DFT results

| Crystal | Space group | Case | expt. | Method | Remark | Result |
|---|---|---|---|---|---|---|
| Ba2TiVO6 | P4/mmm, #123 | uniaxial strain ∥ [001]: +3% | - | HSE06 | - | maximum atom-resolved spin moment 1.097 μ_B |
| CsTlPb2F6 | R3, #146 | biaxially strained by +0.5% in the (0001) plane | - | PBE | - | perpendicular strain ε⊥ along the (0001) normal -0.702 % |
| zinc-blende AlP | - | shear strain of +3.38% between the [110] and [001] directions | unstrained AlP (F-43m): zone-centre TO phonon = 13.2 THz | LDA | without LO-TO splitting | maximum zone-center phonon frequency (no LO-TO splitting) 444 cm⁻¹ |
| In2Ga2AlN5 | C222, #21 | - | - | PET-OMAD-S (machine-learned potential) | - | formation energy -0.5 eV/atom |